Computed values

With the study of adsorption in HSE06+D4 (starting from r2SCAN's structures), we obtain for a (001)-oriented Ni2SiP surface (Pbca) a Cl* adsorption energy ΔE_ads (hybrid DFT, HSE06+D4) of -1.37 eV, an OH adsorption energy (HSE06+D4) of -1.29 eV and a chlorine adsorption energy minus OH adsorption energy from HSE06 with the D4 dispersion correction of -0.08 eV.
With hybrid DFT (HSE06), we obtain for ZnBeGeSiN4 (Pmc21) an assured DOS mass md* for electrons from HSE06 of 0.34 m_0 and a HSE06 minimum same-k energy spacing from the lowest conduction band to the next near the conduction band minimum (up to 5 eV) of 1.33 eV.
With DFT (r2SCAN), we obtain for ordered NiGe0.25Si1.75 (P-43m) a net magnetic moment μ of 0.0 μB/atom.
With DFT (r2SCAN), we obtain for CsCr6Te8 (P-3) a calculated density of 5.93 g/cc, a ΔE vs. competing phases of 31 meV atom⁻¹, a cohesive energy of 3.17 eV atom⁻¹ and an electronic density of states at the Fermi level N(EF) of 0.37 per eV per atom.
Calculations on Dy2Ge3O9 (P-1) with DFT (r2SCAN) yield a calculated density of 7.07 g/cc and a ΔE vs. competing phases of 52 meV atom⁻¹.
With DFT (r2SCAN), we obtain for Zn3(BO3)2 (P-1) a calculated E_gap of 3.5 eV.
Calculations on Ti8ON4 (P-4m2) with DFT (r2SCAN) yield a net magnetic moment μ of 0.0 μB/atom.
With RPBE, we obtain for the (001) face of cesium barium palladium selenide Cs5BaPd9Se12 (Fmm2) (slab: large) (remark: relaxed again into space group Cm, with a volume 17% larger than its try's) a ΔE_OH* (RPBE) of 1.34 eV, a ΔE_OOH* (RPBE) of 4.05 eV and an OH adsorption energy minus OOH adsorption energy using the RPBE functional of -2.71 eV.
With DFT (r2SCAN), we obtain for In2(CN2)3 (P6_3/mcm) a calculated density of 3.78 g/cc, a ΔE vs. competing phases of 68 meV atom⁻¹ and a cohesive energy of 5.10 eV atom⁻¹.
With DFT (r2SCAN), we obtain for GdSn2TaV8O28 (P21) (remark: the magnetic order is undecided) a net magnetic moment μ of 0.2 μB/atom.
Calculations on intermetallic Zr6Cu17Al7 (Fm-3m) with DFT (r2SCAN) yield a K0 of 141 GPa.
With DFT (r2SCAN), we obtain for TaNb5BiTe (Pmm2) a calculated E_gap of 0.0 eV.
Calculations on Cd2GeSiAs4 (I-4) with r2SCAN+rVV10 yield a volume of 24 A^3/atom.
Calculations on a (215)-oriented intermetallic TaW4 surface (I4/mmm) with DFT (r2SCAN) yield a surface formation energy of 3.7 J/m2.
With r2SCANh, we obtain for Zn16GaGe8Si8As31 (P1) an E_f of -0.2 eV atom⁻¹.
Calculations on LiCa2Mg2AlN4 (P-1) with DFT (r2SCAN) yield a calculated density of 2.93 g/cc, a ΔE vs. competing phases of 17 meV atom⁻¹ and a cohesive energy of 4.28 eV atom⁻¹.
Calculations on Zr6Sn16TaMoO48 (P-31m) with DFT (r2SCAN) (remark: the magnetic order is undecided) yield a max. atomic moment of 1.77 Bohr magnetons, a saturation magnetization of 0.04 T and an energy of the lowest non-ferromagnetic order relative to the ferromagnetic state of 0.0 meV per magnetic atom.
Calculations on the gadolinium lutetium titanium oxide Gd3LuTi4O14 (R-3m) with hybrid DFT (HSE06) yield a calculated E_gap of 4.4 eV.
With hybrid DFT (HSE06), we obtain for the barium chromium sulfide BaCr4S7 (P2_1/c) a calculated E_gap of 1.6 eV.
With r2SCAN+rVV10, we obtain for the (10-12) face of calcium magnesium copper phosphide CaMgCu2P2 (P-3m1) a surface formation energy of 1.1 J/m2.
With r2SCAN+D4, we obtain for Te2SO7 (Pmn21) a K0 of 36 GPa.
Calculations on CsLiTiAs2 (I-4m2) with r2SCAN+rVV10 yield a calculated E_gap of 0.9 eV.
Calculations on the potassium mercury bismuth telluride K12Hg2BiTe5 (R-3m) with r2SCAN+rVV10 yield an elastic shear modulus of 8 GPa and a modulus of elasticity of 20 GPa.
Calculations on ZrTiN2S (P63mc) with hybrid DFT (HSE06) yield a calculated Eg^dir of 1.92 eV, a calculated Eg (with SOC) of 0.86 eV, a calculated density of 5.01 g/cc and a ΔE vs. competing phases of 70 meV atom⁻¹.